DFT results

* amorphous InGaZnO4, O atom (bonded to 3 In and 1 Ga; 3.07 Å from the defect) at an O vacancy (charge 0; the missing O was bonded to 1 In, 2 Ga and 1 Zn; nearest metals Ga at 1.5 Å, Ga at 1.7 Å, Zn at 2.2 Å, In at 2.4 Å and Ga at 3.5 Å): HSE06 on r2SCAN geometries (remark: such values missed their lab check; a learned potential made the glass) electric quadrupole coupling constant C_Q of the O-17 nucleus 2.67 MHz